Compound & Space group & Method & Electronic contribution to the dielectric constant from r2SCAN \\
\hline
CsNa2BP2 & I4/mmm & DFT (r2SCAN) & 4.46 \\
Lu1 S3 Sc1 & No. 161 & DFT (r2SCAN) & 6.67 \\
SrTeO3 & R3c & DFT (r2SCAN) & 3.68 \\
RbICl2 & P21/c & DFT (r2SCAN) & 3.27 \\